First-principles data

scandium oxyhydroxide (ScO(OH)) (#160) was studied in r²SCAN+rVV10, at 0 K, by one route, where its P$_s$ equals 44.8 μC/cm2. Within r2SCAN, elpasolite Rb2KGaF6 (Fm-3m) is found to have an E$_{form}$ of -3.07 eV atom⁻¹. BaHo2NiO5 (Immm) was studied in derived from VASP (r²SCAN) and from harmonic phonons (PBEsol), where its harmonic volumetric lattice heat capacity C$_V$/V at 298 K (PBEsol) equals 2.60 MJ/(m³·K). Within isotropic Eliashberg theory in PBEsol, MgAgSb (F-43m) is found to have a superconducting transition temperature from isotropic Eliashberg theory of 0.0 K. Within r2SCAN, BaLi$_2$GeO$_4$ (#185) is found to have a magnetization M of 0.00 Bohr magnetons per atom. SbSO$_4$Cl (#9) was studied in r2SCAN, where its magnetization M equals 0.00 Bohr magnetons per atom. Within PBEsol, GaTi$_4$C$_3$ (#166) is found to have a resistivity of a square wire of width 8 nm at 300 K of 32.2 micro-ohm cm. PbBI$_5$ (#82) was studied in r²SCAN+rVV10, where its theoretical density equals 5.26 g cm⁻³, its ΔE vs. competing phases equals 96 meV atom⁻¹ and its cohesive energy (E$_{coh}$) equals 2.64 eV atom⁻¹. Within r2SCAN, AlNb$_3$B$_5$ (#189) (wavelength: 633, thickness: 10) is found to have a C* of 15, a solar absorptance α$_s$ (flat surface) of 31 %, a VLT of a 10 nm film of 28 % and a spectral bandwidth of optical hyperbolicity of 0.00 eV. Within PBE, CaZn4Al8 (I4/mmm) is found to have a theoretical density of 3.80 g cm⁻³, a ΔE vs. competing phases of 64 meV atom⁻¹, a cohesive energy (E$_{coh}$) of 2.66 eV atom⁻¹ and a total DOS at the Fermi energy of 0.41 per eV per atom. Within PBEsol, of the electrons alone, at long wavelengths, ScCdRbTe$_3$ (#63) is found to have an optical index n of 2.912 and an optical anisotropy Δn of 0.761. KNaSn2I6 (R3) was studied in r2SCAN, where its volume per atom equals 43.3 Å3/atom.